Computed values

With DFT (PBEsol), we obtain for Al1 As4 B3 in P-43m, No. 215 a me* of 0.24 m₀. With DFT (PBEsol), we obtain for β-K2Hg3Ge2S8 a minimum first-shell coordination distance d_min of S of 2.183 Å and a longest S–neighbour distance in the first coordination sphere of 2.441 Å. Calculations on ZrSi3C2Ge2 in P3m1 (at 15 GPa) with DFT (PBEsol) yield a volume of 13 Å3/atom. With DFT (PBE), we obtain for ordered Hf0.5Zr0.5O2 in P21, No. 4 ((001) in-plane biaxial strain of +2.4%, no out-of-plane cell relaxation) a calculated band gap of 3.9 eV. Calculations on Al1 Ga1 O6 Sc2 in R3, No. 146 (biaxial ε∥ = +1.5%, (0001) plane) with HSEsol yield a calculated Eg (direct) of 6.321 eV. Calculations on Br3 Cu1 Li2 in P-3m1, No. 164 with DFT (PBEsol) yield a formation energy of -1.2 eV per atom. With DFT (PBEsol), we obtain for wurtzite beryllium sulfide a Voigt–Reuss–Hill shear modulus of 64.94 GPa, a VRH Young's modulus of 159.2 GPa, a C11 of 190.1 GPa, a C12 of 57.14 GPa and a C13 of 38.99 GPa. With PBE+D3(BJ), we obtain for CsCl-type silver chloride (remark: doubtful: it includes the strain energy of another functional's geometry) a total energy with respect to the NaCl-type structure of 107.4 meV atom⁻¹. With rVV10, we obtain for Hf1 Pt1 S4 in P2/m, No. 10 (biaxial ε∥ = -1.5%, (100) plane) a calculated band gap of 0.7 eV. With DFT-LDA, we obtain for a free-standing 2D crystal of C2 Cu1 N2 Se2 (remark: doubtful) a unit-cell parameter a of 3.736 Å. With DFT (PBEsol), we obtain for InGaP2 in Pmn21 an orientationally averaged effective hole mass (harmonic average) of 0.173 m₀. Calculations on Ba1 Ca1 O6 Sn2 in P4/mmm, No. 123 with DFT-LDA yield a formation energy of -2.6 eV per atom.